Calculated properties

intermetallic HoZrCo4 (space group F-43m, No. 216) | DFT-r2SCAN | formation energy from the elements: -0.2 eV/atom
NpTi2O6 (space group C2/m) | r²SCAN+U | formation energy from the elements: -3.5 eV/atom
Zr6ZnSn (space group Pm-3) | DFT-r2SCAN | formation energy from the elements: -0.3 eV/atom
strontium gallium telluride (SrGa2Te4) (space group Cccm, No. 66) | r²SCAN+rVV10 | formation energy from the elements: -0.9 eV/atom
strontium bismuth niobium oxide (Sr2Bi3Nb3O14) (space group P-1, No. 2) | DFT-r2SCAN | formation energy from the elements: -2.5 eV/atom
scandium silicide (Sc3Si5) (space group P-62m, No. 189) | r²SCAN+rVV10 | formation energy from the elements: -0.7 eV/atom; vs experiment: Sc3Si5 (AlB2 type, P6/mmm): formation enthalpy -569 kJ/mol (298 K)
titanium arsenide (Ti5As3) (space group Pnma, No. 62) | DFT-r2SCAN | formation energy from the elements: -1.0 eV/atom
calcium cobalt tantalum oxide (Ca2CoTaO6) (space group P2_1/m, No. 11) | r²SCAN+U | formation energy from the elements: -2.8 eV/atom
thallium tantalum oxide (Tl3TaO4) (space group Imm2, No. 44) | DFT-r2SCAN | formation energy from the elements: -1.8 eV/atom
strontium yttrium aluminum oxide (Sr6Y2Al4O15) (space group C2, No. 5) | r²SCANh | formation energy from the elements: -3.4 eV/atom
B-type scandium(III) oxide (space group C2/m, No. 12) | DFT-r2SCAN | formation energy from the elements: -3.8 eV/atom; vs experiment: Sc2O3 (Ia-3): formation enthalpy -1870 kJ/mol
InSb2Se3 (space group P-3m1, No. 164) | r²SCAN+rVV10 | formation energy from the elements: -0.4 eV/atom